When InGa2AlSb4 (Amm2) (-3% biaxial strain in the (100) plane, other dimensions held) is calculated with GGA-PBEsol, the E_strained − E_unstrained is 21.68 meV atom⁻¹ and the mean biaxial stress (tension positive) is -4.090 GPa.

When PdPtNi2GeSi (P4mm, tetragonal) (-0.8% uniaxial strain parallel to [110]) is calculated with MACE-MPA-0 (machine-learned potential), the E_strained − E_unstrained is 0.503 meV atom⁻¹ and the σ (uniaxial, tension positive) is -1.526 GPa.

When HfTa2WO10 (P4mm, tetragonal) (shear strain of +5.4% between the [110] and [001] directions) is calculated with CHGNet 0.3.0 (machine-learned potential), the E_strained − E_unstrained is 3.525 meV atom⁻¹ and the shear component of the stress tensor is 1.325 GPa.

When Ag2In2Se3S (Pm, monoclinic) (+1% uniaxial strain parallel to [010]) is calculated with PET-OMat-S (machine-learned potential), the E_strained − E_unstrained is 0.319 meV atom⁻¹ and the σ (uniaxial, tension positive) is 0.362 GPa.

We ran GGA-PBEsol on rutile SnO2 (P4_2/mnm, tetragonal) (shear strain of +4.5% between the [100] and [001] directions) and found that its E_strained − E_unstrained is 6.847 meV atom⁻¹ and its shear component of the stress tensor is 3.966 GPa.

We ran Stillinger-Weber (force field) on Cd4Zn3S5Te2 (R3m, rhombohedral) (biaxially strained by +1% in the (0001) plane) and found that its E_strained − E_unstrained is 2.277 meV atom⁻¹ and its mean biaxial stress (tension positive) is 1.448 GPa.

We ran PET-MAD-S 1.6 (machine-learned potential) on CuAgHgSnS4 (I-4, tetragonal) (biaxially strained by +2.25% in the (001) plane) and found that its E_strained − E_unstrained is 3.646 meV atom⁻¹ and its mean biaxial stress (tension positive) is 1.130 GPa.

We ran r²SCAN on ordered Ba0.5Sr0.5Te (P4/mmm, tetragonal) (+2% [001] uniaxial strain, lateral dimensions fixed) and found that its E_strained − E_unstrained is 3.472 meV atom⁻¹ and its σ (uniaxial, tension positive) is 1.354 GPa.